Calculated properties

At the HSE06 level, Cr_Zn in zincite (zinc monoxide) (net charge: +1, number of unpaired electrons: 3) shows a Cr–O distance to the 2 nearest O neighbors of 1.89 angstrom, a stretching force constant between chromium and each of its 2 nearest oxygen atoms of 11.7 eV/Å², a distance from Cr to each of its 3rd to 4th closest O neighbors of 1.92 angstrom and a Cr–O bond-stretching force constant k (3rd–4th closest O atoms) of 6.3 eV/Å².